We ran r²SCAN on BaTi3Nb4O17 (Cmcm) and found that its formation energy is -3.12 eV/atom.
We ran r2SCAN+rVV10 on triclinic BaSb₂F₁₂ (P1̄, No. 2) and found that its formation energy is -2.94 eV/atom.
When monoclinic ordered Ta₂.₅Nb₀.₅C₂ (C2/m, No. 12) is calculated with r²SCAN, the formation energy is -0.62 eV/atom.
When orthorhombic (NO₂)₈TaSb₇F₄₈ (Immm, No. 71) is calculated with optB86b-vdW, the formation energy is -1.76 eV/atom.